Simulation summary

amorphous SiO2 surface at a coverage of 4.1 OH per nm², surface O atom (bonded to Si, and to Ga of the adsorbate; 1.2 Å below the adsorbate-free surface's top heavy atom; one of 2 alike) beside the adsorbed product of the step O-H* + O-GaMe2* → (O)2GaMe* + CH4 (earlier: GaMe3 binds at O-H and loses Me as CH4), adsorption density 0.69 nm⁻² by r²SCAN on r²SCAN+rVV10 geometries (remark: one small patch, and a learned potential made the glass; the surface is metastable, as it has a lower form; the product may have lower forms) → Bader charge on O in the ground state -1.48 e, Bader charge of O with the core hole (hole charge included) -0.83 e, initial-state O 1s CLS range over like atoms (max − min) 0.19 eV